First-principles data

Compound  Space group  System  Theory  Result
Ag3BiGa2Se6  I-4  on the lattice of Ag3InGa2Se6  DFT (r2SCAN)  calculated direct band gap 1.440 eV
La₃GeS₂  #15  -  MACE-MPA-0 (machine-learned potential)  average volume per atom 27.3 Å^3/atom